First-principles data

Calculations on a free pair of neutral hydrogen and potassium atoms (lowest electronic state found, head-on collision, vs. center-of-mass energy) with scalar-relativistic MP2 (remark: not checked against measurements) yield a distance of closest approach (at 3000 eV) of 0.0615 Å.
Calculations on the Al primary knock-on atom (PKA) in aluminum oxide Al2O3 (corundum phase, site bonded to 6 oxygen atoms, 190-atom box at 0 K, one simulation with 39.1 eV transferred to the atom, knock-on in the [0.57 0.43 -1 -0.31] direction, 3° from head-on with a bonded neighbor, initial line of flight missing the oxygen atom 1.9 Å ahead by 0.1 Å) with HSE06 on r²SCAN geometries (remark: not checked against measurements) yield a potential energy over the perfect crystal's (at the trajectory's highest frame) of 26.76 eV.
Calculations on the gas-phase dissociation In(allyl)Me2⁺ → In(allyl)Me + CH3⁺ with ωB97M-V//ωB97X-D3(BJ) (remark: not checked against measurements) yield a dissociation energy at 0 K of 5.35 eV.
With r²SCAN+rVV10//rev-vdW-DF2, we obtain for Ni(cyclo[CCHCHCHCH]) adsorbed on Al/Ni-terminated NiAl(110) (remark: the same calculation in rev-vdW-DF2 missed its lab check) a formation energy (against Ni(s), CH4(g) and H2(g)) of 7.14 eV.
With PBEsol ΔSCF on HSE06 geometries, we obtain for a Si atom (bonded to 4 Si at 2.34 to 2.37 Å; 3.9 Å from the defect's centre; 8.8 Å into the Si from the interface) at a Si vacancy (charge 0; 8.8 Å into the Si from the interface) in a stack of SiO2 on Si(001) (model 3) (remark: atoms' shifts narrowly missed their lab check; one small model of the interface; the frozen core made Si's shifts 12% too large in test molecules) a core-level Si 2p binding-energy shift (relative to the same atom without the defect) of -0.11 eV, an initial-state part of the Si 2p shift (relative to the same atom without the defect) of -0.05 eV and a final-state (screening) part of the Si 2p shift (relative to the same atom without the defect) of -0.06 eV.
Calculations on polar orthorhombic (Pca21) Hf0.5Zr0.5O2 with Ti on 6.25% of the cation sites (biaxially strained (-1%) (111) film, single Hf15Zr15Ti2O64 SQS, coherent polarization reversal, O-crossing path through Pbcm (cation planes traversed)) with r²SCAN+rVV10 yield a mean travel of the anions relative to the cations of 0.675 Å and an effective charge of an anion over its travel of -2.03 e.
Calculations on the reaction C6H15Si* + H2 → C6H16Si + H* at a full inhibitor layer of butyl(dimethylamino)dimethylsilane (bound by SiMe2(nBu)(NMe2) + H* → SiC6H15* + C2H7N; 0.7 per nm²) on methyl-terminated amorphous SiO2 with residual OH (2.8 Si-CH3 and 1.4 OH per nm²), a model of SiOCH (surface cell area 1.45 nm², p = 10 Pa) with transition-state theory on ωB97M-V//r²SCAN+rVV10 (remark: r2SCAN+rVV10 missed its lab check on layers' densities and losses; one patch of a glass that a learned potential made; the slab may have a lower form) yield a Arrhenius activation energy of the reaction from the adsorbed state (250 °C) of 2.69 eV, a log10 of the rate constant of the reaction from the adsorbed state in s⁻¹ (250 °C) of -17.7, a log10 of the reverse rate constant in s⁻¹ (250 °C) of -2.8, a Arrhenius activation energy of desorption of the gaseous product (250 °C) of 0.54 eV, a log10 of the rate constant of desorption of the gaseous product in s⁻¹ (250 °C) of 12.4 and a log10 of the reaction probability per collision (250 °C) of -28.9.
Calculations on H impurity at the bcc Mo Σ9 (114)[1-10] symmetric tilt GB (interstitial solute, N/A = 1.19 nm⁻²) with DFT-r2SCAN yield a shortest H-Mo distance of 2.04 Å, a Bader charge of the H solute of -0.45 e and an expansion normal to the boundary, relative to the clean one of 0.02 Å.
Calculations on the reaction Si-H + HBr → Si-Br + H2 of one molecule with one Si-H bond in hydrogenated a-SiCN containing 39 atom % H (Si36N22C28H54 supercell) (single site chosen for low product energy, bond length: 1.49 Å, attacked Si coordination: 1 H + 3 N, leaving H coordination: 1 Si) with r²SCAN+rVV10 (remark: the glass is a bond-switching model; other bonds change too) yield a zero-point correction to the transition-state energy (relative to the free gas and the empty glass) of 0.01 eV.
Calculations on the reaction Ru(dmbd)(CO)2* + H2 → Ru(dmbd)(CO)2(H2) (which leaves the surface) on amorphous Si3N4 with 4.3 NH2 and 4.3 NH per nm², carrying the product of Ru(dmbd)(CO)3 → Ru(dmbd)(CO)2* + CO (surface cell area 1.16 nm², p = 10 Pa) with transition-state theory on rev-vdW-DF2//r²SCAN+rVV10 (remark: not checked against measurements; its edge-sharing tetrahedra may be unusually reactive; one patch of a glass that a learned potential made; the slab has a lower form) yield a log10 of the net rate per site in s⁻¹, ignoring competing reactions (150 °C) of -7.4, a log10 of the net rate per site in s⁻¹, ignoring competing reactions (250 °C) of -5.0, a log10 of the net rate per site in s⁻¹, ignoring competing reactions (350 °C) of -3.4 and a log10 of the net rate per site in s⁻¹, ignoring competing reactions (450 °C) of -2.2.
With ωB97M-V//ωB97X-D3(BJ), we obtain for a ligand-exchange intermediate for RhCl(CO)2(g) + AlI3(g) → RhI(CO)2(g) + AlClI2(g) (spin singlet, original and newly formed bonds coexisting) (remark: not checked against measurements) an enthalpy at 298 K relative to the separated reactants of -208.2 kJ/mol.
Calculations on (CH3)3CN on Si-terminated Mo3Si(110) with rev-vdW-DF2 (remark: this method missed its lab check) yield a formation energy (against CH4(g), NH3(g) and H2(g)) of 1.81 eV.